r2SCAN+rVV10 gives the reaction Si-N + HBr → Si-Br + H-N of one molecule with one Si-N bond in Si2N2O (amorphous) (at one 1.75 Å bond picked as typical, with the attacked Si bonded to 2 O and 2 N, and the leaving N to 3 Si at angles of 131° and 132° to the bond, in the product) (remark: a learned potential made the glass) a Si(attacked)–N(leaving) distance of 3.30 Å, a distance between the attacked Si and the Br of the molecule of 2.23 Å, a distance between the Br of the molecule and the transferred H of 3.07 Å and a distance between the leaving N and the transferred H of 1.01 Å.
r2SCAN+rVV10 gives the reaction Si-N + NH3 → Si-NH2 + H-N of one molecule with one Si-N bond in amorphous SiBCN containing 8 atomic percent hydrogen (modeled as Si28B24N54C8H10) (at one 1.67 Å bond picked as typical, with the attacked Si bonded to 3 N and 1 C, and the leaving N to 3 Si at angles of 124° and 140° to the bond, in the product) (remark: the glass is a bond-switching model; other bonds change too; the attacked bond doesn't fully break) a Si(attacked)–N(leaving) distance of 1.76 Å, a distance between the attacked Si and the N of the molecule of 1.73 Å, a distance between the N of the molecule and the transferred H of 2.78 Å and a distance between the leaving N and the transferred H of 1.05 Å.
r2SCAN+rVV10 predicts that the reaction Si-N + H2S → Si-SH + H-N of one molecule with one Si-N bond in a-SiCN:H (39 at.% H, Si36N22C28H54) (at one 1.73 Å bond picked as typical, with the attacked Si bonded to 2 N and 2 C, and the leaving N to 1 H and 2 Si at angles of 121° and 123° to the bond, in the product) (remark: the glass is a bond-switching model; the attacked bond doesn't fully break) has a Si(attacked)–N(leaving) distance of 2.09 Å, a distance between the attacked Si and the S of the molecule of 2.22 Å, a distance between the S of the molecule and the transferred H of 2.76 Å and a distance between the leaving N and the transferred H of 1.03 Å.
r2SCAN+rVV10 predicts that the reaction Si-N + HCl → Si-Cl + H-N of one molecule with one Si-N bond in amorphous Si3N4 (at one 1.77 Å bond picked for a low transition state, with the attacked Si bonded to 4 N, and the leaving N to 3 Si at angles of 108° and 123° to the bond, in the product) (remark: a learned potential made the glass; the molecule splits at another bond first; the attacked bond doesn't fully break) has a Si(attacked)–N(leaving) distance of 1.91 Å, a distance between the attacked Si and the Cl of the molecule of 2.62 Å, a distance between the Cl of the molecule and the transferred H of 2.24 Å and a distance between the leaving N and the transferred H of 1.04 Å.
r2SCAN+rVV10 predicts that the reaction Si-N + NH3 → Si-NH2 + H-N of one molecule with one Si-N bond in Si4O5N2 (amorphous) (at one 1.71 Å bond picked as typical, with the attacked Si bonded to 1 O and 3 N, and the leaving N to 3 Si at angles of 113° and 119° to the bond, in the product) (remark: a learned potential made the glass; the attacked bond doesn't fully break) has a Si(attacked)–N(leaving) distance of 1.94 Å, a distance between the attacked Si and the N of the molecule of 1.75 Å, a distance between the N of the molecule and the transferred H of 2.15 Å and a distance between the leaving N and the transferred H of 1.03 Å.
r2SCAN+rVV10 predicts that the reaction Si-N + NH3 → Si-NH2 + H-N of one molecule with one Si-N bond in Si-rich a-SiN:H with 13 at.% H (Si52N56H16 model) (at one 1.75 Å bond picked as typical, with the attacked Si bonded to 4 N, and the leaving N to 3 Si at angles of 118° and 127° to the bond, with the molecule beside it, before it reacts) (remark: the glass is a bond-switching model) has a Si(attacked)–N(leaving) distance of 1.75 Å, a distance between the attacked Si and the N of the molecule of 5.54 Å, a distance between the N of the molecule and the transferred H of 1.02 Å and a distance between the leaving N and the transferred H of 4.27 Å.
r2SCAN+rVV10 predicts that the reaction Si-N + HBr → Si-Br + H-N of one molecule with one Si-N bond in hydrogenated amorphous silicon nitride (a-SiN:H, 20 at.% H, Si44N62H26 supercell) (at one 1.79 Å bond picked for a low transition state, with the attacked Si bonded to 1 H and 3 N, and the leaving N to 1 H and 2 Si at angles of 119° and 126° to the bond, in the product) (remark: the glass is a bond-switching model; the molecule falls apart with no barrier; the attacked bond doesn't fully break) has a Si(attacked)–N(leaving) distance of 2.14 Å, a distance between the attacked Si and the Br of the molecule of 2.51 Å, a distance between the Br of the molecule and the transferred H of 2.60 Å and a distance between the leaving N and the transferred H of 1.03 Å.
r2SCAN+rVV10 predicts that the reaction Si-N + HF → Si-F + H-N of one molecule with one Si-N bond in amorphous SiOCN containing 11 atomic percent hydrogen (modeled as Si40O40N18C10H14) (at one 1.73 Å bond picked for a low transition state, with the attacked Si bonded to 3 O and 1 N, and the leaving N to 1 H and 2 Si at angles of 116° and 116° to the bond, in the product) (remark: the glass is a bond-switching model) has a Si(attacked)–N(leaving) distance of 3.18 Å, a distance between the attacked Si and the F of the molecule of 1.60 Å, a distance between the F of the molecule and the transferred H of 2.81 Å and a distance between the leaving N and the transferred H of 1.01 Å.
r2SCAN+rVV10 gives the reaction Si-N + H2O → Si-OH + H-N of one molecule with one Si-N bond in amorphous Hf2Si2O5N2 (at one 1.7 Å bond picked as typical, with the attacked Si bonded to 2 O and 2 N, and the leaving N to 3 Si at angles of 122° and 123° to the bond, in the product) (remark: a learned potential made the glass; other bonds change too; the attacked bond doesn't fully break) a Si(attacked)–N(leaving) distance of 1.87 Å, a distance between the attacked Si and the O of the molecule of 1.78 Å, a distance between the O of the molecule and the transferred H of 3.55 Å and a distance between the leaving N and the transferred H of 1.03 Å.
r2SCAN+rVV10 gives the reaction Si-N + NH3 → Si-NH2 + H-N of one molecule with one Si-N bond in a-SiCN:H (21 at.% H, Si46N32C26H28) (at one 1.84 Å bond picked for a low transition state, with the attacked Si bonded to 1 N and 3 C, and the leaving N to 3 Si at angles of 84° and 132° to the bond, at the transition state) (remark: the glass is a bond-switching model) a Si(attacked)–N(leaving) distance of 2.58 Å, a distance between the attacked Si and the N of the molecule of 1.90 Å, a distance between the N of the molecule and the transferred H of 1.03 Å and a distance between the leaving N and the transferred H of 1.89 Å.